vdW-DF3-opt2 run on BaMg2Bi2 (No. 139), neutral vacancy on the bismuth sublattice (VBi), supercell size: 45 atoms finished: computed widest band gap in the vicinity of the Fermi level = 0.325 eV, computed gap between the highest occupied and lowest unoccupied levels = 0.000 eV
DD-RSH-CAM run on ordered Mg0.5Cd0.5S0.75Se0.25 (No. 160), neutral vacancy on the sulfur sublattice (VS) (site 1 of 3), supercell size: 32 atoms finished: computed widest band gap in the vicinity of the Fermi level = 2.852 eV, computed gap between the highest occupied and lowest unoccupied levels = 2.852 eV
BEEF-vdW run on SrBiAsO5 (P-1), neutral Sr vacancy, 32-atom cell finished: computed widest band gap in the vicinity of the Fermi level = 3.417 eV, computed gap between the highest occupied and lowest unoccupied levels = 0.000 eV
vdW-DF-C09 run on KLaGeSe4 (No. 4) finished: computed widest band gap in the vicinity of the Fermi level = 1.795 eV, computed gap between the highest occupied and lowest unoccupied levels = 1.795 eV